First-principles data

a bilayer of GaSe-type GaInTe2 (Te-Ga-In-Te from the bottom) on GaSe-type GaInTe2 (Te-In-Ga-Te from the bottom) in AbbA AbbA stacking, sites lettered from the bottom, anions in capitals
functional: HSE06-D3(BJ) on r2SCAN+rVV10 geometries
remark: not checked against measurements; sensitive to the layer spacing, which this method didn't relax
stacking energy relative to AbbA BccB: 163.58 meV per unit cell

α-Al<sub>2</sub>O<sub>3</sub> (0001) (hydroxylated, bridging OH: 15.3 nm⁻²), N atom (in a molecule with no bond to the surface; bonded to H, N and C; donating an H bond to O) of intact adsorbed benzotriazole, adsorbed at an areal density of 0.73/nm²
functional: r2SCAN ΔSCF on r2SCAN+rVV10 geometries
remark: its lab check passed, but had no case like this
binding energy E<sub>b</sub> of the nitrogen 1s level with respect to the vacuum level of the surface without adsorbates (calibrated to one measured line): 405.15 eV

In-Zn-O in the amorphous phase (In:Zn at. ratio 1:1), Zn atom (bonded to 4 O and 1 H; to 4 O without the defect; 1.83 Å from the defect) at interstitial H (charge -1; as H on metal; nearest metals Zn at 1.7 Å, Zn at 1.8 Å, Zn at 2.8 Å, Zn at 3.1 Å and In at 3.5 Å)
functional: r²SCAN
remark: such values missed their lab check; a learned potential made the glass; usually not the lowest form at this charge
⁶⁷Zn quadrupole coupling C_Q (eQV_zz/h): -5.4 MHz
asymmetry parameter η of the electric field gradient tensor: 0.40

GeO2 on Ge(001), O atom (bonded to 1 H at 0.99 Å and 2 Ge at 1.88 to 1.90 Å; bonded to the added H; 4.8 Å into the amorphous GeO2 from the interface) at interstitial H (charge +1; 3.8 Å into the amorphous GeO2 from the interface) in a stack
functional: HSE
remark: one small model of the interface
IAO partial charge on O in the ground state: -0.71 e

bare Cu(110), C atom (in C2H5Zn; bonded to 2 H, C and Zn) of the adsorbed product of the step ZnEt2 → ZnEt* + Et*, coverage 0.93 per nm²
functional: r2SCAN on r2SCAN+rVV10 geometries
remark: the product may have lower forms
C Bader charge (ground state): -0.28 e
q<sub>Bader</sub>(C) with the core hole (hole charge included): -1.12 e
Bader electron gain ΔN of the adsorbate in response to core ionization (overestimates the transferred charge): 0.65

β-Si<sub>3</sub>N<sub>4</sub>(0001) (NH<sub>2</sub>: 6.0/nm², NH: 6.0/nm²), reaction N-H* + N-B(NH2)2* → (N)2B(NH2)* + NH3 (condensation; following N-H* + BCl3 → N-BCl2* + HCl and then N-BCl2* + NH3 → N-BCl(NH2)* + HCl and then N-BCl(NH2)* + NH3 → N-B(NH2)2* + HCl; the grafted B is bonded to one NH of the surface), calculated in a cell of 1.50 square nanometers
functional: r2SCAN+rVV10
remark: the saddle covers only part of the step
saddle-point distance R(H···N) of the bond formed in the reaction: 1.04 angstrom
saddle-point distance R(B···N) of the bond formed in the reaction: 2.41 angstrom
TS bond length of the scissile N-H bond: 2.43 angstrom
TS bond length of the scissile B-N bond: 1.53 angstrom

rhombohedral BaTiO3 (space group R3m), Nb on Ti's site, in the growth that favours it most, with chemical potentials relative to the elements of 0 eV for Nb and -1.25 eV for Ti
functional: r2SCAN with HSE06 band edges
remark: not checked against measurements
defect formation energy at the valence band maximum (q = +1): -3.29 eV
defect formation energy E^f for a mid-gap Fermi level: -1.31 eV

[Pd(CH<sub>2</sub>N<sub>5</sub>)(CH<sub>3</sub>N<sub>5</sub>)(OH)(H<sub>2</sub>O)] in water, square planar, singlet, ligand bound by 2 ring N, protonated at ring N; ligand, in any protonation state: 5-aminotetrazolate
functional: B3LYP-D4/C-PCM with no outer waters
distance from the most positive H to its bonded O atom: 0.973 angstrom
vibrational ZPE: 416.5 kJ/mol
palladium coordination number (CN): 4

reaction Cu(hfac)(cod)* → Cu(cod)* + hfac* on Al-terminated θ-CuAl2(001) precovered with 15.9 Al per nm², 1.83 nm² cell, cod: 1,5-cyclooctadiene, hfac: hexafluoroacetylacetonate
functional: harmonic transition-state theory on optB88-vdW//rev-vdW-DF2
remark: the same calculation in rev-vdW-DF2 missed its lab check on clean surfaces' barriers; the saddle has no imaginary mode on a rigid slab; may be too fast, as any rise to the separated fragments isn't counted
log10 of the reactive sticking coefficient at 300 °C: 0.0

the reaction CH3CH2OH* → CH3CH2O* + H* on Mo(110) precovered with 2.7 CH2CHCH2 per nm², 1.12 nm² cell
functional: rev-vdW-DF2
remark: this method missed its lab check on clean surfaces' barriers
barrier height from the adsorbed reactant to the transition state: 0.21 eV
reverse activation energy relative to the separately adsorbed products: 1.81 eV
transition-state destabilization relative to the clean surface, both energies referenced to the gas (positive = less stable): 0.23 eV

Hf on W's site beside O on Se's site in free-standing monolayer 2H-WSe<sub>2</sub>
functional: r2SCAN+rVV10
ground-state charge for electron chemical potential at midgap: -1 e

hydroxylated monoclinic ZrO2(-111), with 4.5 bridging OH per nm², C atom (bonded to H, C and N; 2.9 Å above the adsorbate-free surface's top heavy atom) of intact adsorbed imidazole, coverage 0.75 per nm²
functional: PBEsol ΔSCF on r2SCAN+rVV10 geometries
remark: its lab check passed, but had no case like this
binding energy E<sub>b</sub> of the carbon 1s level with respect to the vacuum level of the surface without adsorbates (calibrated to one measured line): 291.09 eV

α-cristobalite SiO<sub>2</sub>(101) terminated by 4.9 non-geminal single silanol groups per nm², reaction O-Mn(iPr-amd)* + H2 → O-MnH* + HiPr-amd (co-reactant's ligand exchange; following O-H* + Mn(iPr-amd)2 → O-Mn(iPr-amd)* + HiPr-amd; the grafted Mn is bonded to one O and one OH of the surface; iPr-amd = N,N'-diisopropylacetamidinato), cell cross-section 1.63 nm² parallel to the surface
functional: transition-state theory on ωB97M-V//r2SCAN+rVV10
remark: r2SCAN+rVV10 missed its lab check on barriers; a lower path may exist; the products lie above the transition state
log10 of the reaction rate per free site in s⁻¹ from the gas at 1 Torr and 100 °C: -11.5
log10 of the reaction rate per free site in s⁻¹ from the gas at 1 Torr and 200 °C: -8.3
log10 of the reaction rate per free site in s⁻¹ from the gas at 1 Torr and 300 °C: -6.2
log10 of the reaction rate per free site in s⁻¹ from the gas at 1 Torr and 400 °C: -4.7

OH- and H-passivated Si(100)-2×1 (one of each per dimer, OH lining one side of the row and H the other), Cl atom (bonded to Sn; Cl-Sn 2.34 Å) of intact adsorbed SnCl4, adsorbed at an areal density of 0.85/nm²
functional: PBEsol ΔSCF on r2SCAN+rVV10 geometries
remark: its lab check passed, but had no case like this; the surface is metastable, as it has a lower form; at best metastable, as a reacted form is lower; less sure, as electrons probably drifted into a level that the hole pulls down
binding energy E<sub>b</sub> of the chlorine 2p3/2 level with respect to the vacuum level of the surface without adsorbates (calibrated to one measured line): 203.36 eV

gaseous SnCl3(OSiH3), name: trichloro(siloxo)tin
functional: binary-encounter-Bethe (BEB) theory on G0W0 levels//ωB97X-D3(BJ)
remark: not checked against measurements
electron energy at the ionization cross section maximum: 70 eV

platinum (space group Fm-3m), point defect I<sub>i</sub>, minimum-energy I site, 9 Pt in the coordination shell, with Pt dislodged from host lattice sites
functional: r²SCAN
remark: run without spin, though r2SCAN would give the crystal moments
nearest I–Pt separation: 2.40 angstrom
d(I–V_Pt) with the vacancy at the nearest ideal Pt site: 0.72 angstrom